Sr₂Hf₆N₉ (P-31m), He interstitial defect; r2SCAN; ΔM_tot of the cell on adding one He atom: 0.00 μ_B
RhTi₃V₄S₁₄ (P1); r2SCAN; shear modulus μ: 35 GPa; Young's modulus: 86 GPa
(001) TbLu₃Fe₄Si₈ surface (Pm), nonmagnetic calculation; r2SCAN; surface energy per unit area: 1.6 J m⁻²
Pd₂B (P-3m1); r2SCAN; net magnetization: 0.0 Bohr magnetons per atom
MnPt (Pnma); r2SCAN; shear modulus μ: 62 GPa; Young's modulus: 165 GPa
(12-2) Co₉Ga₈Sb₂ surface (P-1); r2SCAN; work function φ: 4.5 eV
BiVO₃ (R3c); HSE06; calculated Eg (direct): 2.30 eV
MgIn₁₀Se₁₆ (P-4m2); r2SCAN+rVV10; K0: 52 GPa
CsKAgNbS₄ (C2/c); r2SCAN+rVV10; average volume per atom: 29 Å3/atom
Ni₂SiTe (R3m); r2SCAN; shear modulus μ: 38 GPa; Young's modulus: 98 GPa
Fe₄NiGa (C2/m); r2SCAN; E_f: -0.1 eV per atom
Sc3HfP4 (Cmmm); r2SCAN; E_f: -1.7 eV per atom
Ba4Zr27InPb4 (P4/mmm); r2SCAN; E_f: -0.1 eV per atom
V₂F₉ (Cc); r2SCAN+U+rVV10 (remark: the magnetic order is undecided); net magnetization: 0.1 Bohr magnetons per atom
K₂Bi₂Ti₃O₁₀ (Aea2); r2SCAN+rVV10; electron band mass: 1.44 m_0
TlV₃O₈ (P2₁/m); HSE06; calculated Eg (direct): 2.62 eV; calculated energy gap including spin-orbit interaction: 2.62 eV
Ga16Al15Ge2As31 (R3m); r2SCANh; E_f: -0.5 eV per atom
K₃Ni₂TaO₆ (C2/m), neutral O vacancy defect; r2SCAN+U; change in net spin moment caused by a single vacancy: -2 μ_B
ScWC2 (P63/mmc), (10-14) surface; r2SCAN; work function φ: 4.2 eV
CuHg2InSe4 (Cm); r2SCAN+rVV10; K0: 54 GPa
Tl₂CdO₂ (R-3m); r2SCAN; net magnetization: 0.0 Bohr magnetons per atom
Zr₅Ge₄ (P4₁2₁2); r2SCAN; crystallographic density Dx: 7.13 g/cm³; formation energy with respect to competing phases: -36 meV per atom; cohesion energy: 5.81 eV per atom; density of states at the Fermi energy: 0.57 per eV per atom
(211) Re₂OsGeAs₆ surface (I4/mmm); r2SCAN+rVV10; work function φ: 4.9 eV
Ca₇Pb₂Ge₇F₄₈ (R3); r2SCAN; ε_STH − ε_VBM: 4.53 eV; stabilisation energy of the self-trapped hole relative to the delocalised hole: 2.15 eV
W₂₄Mo₃TcGeAs (P4mm); r2SCAN; E_f: 0.0 eV per atom
CsRh₄Ge₃ (P4/mmm); PBEsol; shear modulus μ: 32 GPa; Young's modulus: 81 GPa
Mg₁₅V₂O₁₈ (C2); r2SCAN+U; K0: 164 GPa
Zn₂AlSiPSe₄ (C222); r2SCAN; K0: 56 GPa
GaCrV₂O₆ (R3); HSE06; largest local moment: 2.44 μ_B; saturation magnetic polarisation Js: 0.00 T; energy gain of the FM state over the most stable alternative spin configuration: -12 meV per magnetic atom
Ag2HfI2Cl4 (P2/c); r2SCAN+rVV10; calculated Eg (direct): 1.81 eV
Hf2TiGe2 (P4/mbm); r2SCAN; shear modulus μ: 94 GPa; Young's modulus: 231 GPa
ScCo4Bi (F-43m); r2SCAN; crystallographic density Dx: 9.36 g/cm³; formation energy with respect to competing phases: 294 meV per atom; cohesion energy: 4.19 eV per atom; density of states at the Fermi energy: 1.34 per eV per atom